{"compound": "amorphous SiO2 with 4.1 OH per nm²", "system": "band of the N-C stretch of CH2 bonded to C and N (mixed with the N-C stretch of CH3 bonded to N; one mode per cell) at the reacting site after the step (O)2Hf(NEtMe)2* + H2O → (O)2Hf(NEtMe)(OH)* + HNEtMe (earlier: Hf(NEtMe)4 binds at O-H and loses NEtMe as HNEtMe, then the grafted group loses NEtMe as HNEtMe to another O-H), 1.5 nm² cell", "method": "DFT-PBEsol", "remark": "such values missed their lab check in r2SCAN+rVV10; one small patch, and a learned potential made the glass; the product may have lower forms", "ω_harm [cm⁻¹]": 1158}